Within r²SCAN, ScAl3N4 [Pmn21] is found to have a volumetric mass density of 3.35 g cm⁻³, an energy relative to the most stable decomposition products of 112 meV atom⁻¹ and an energy of cohesion of 5.90 eV atom⁻¹.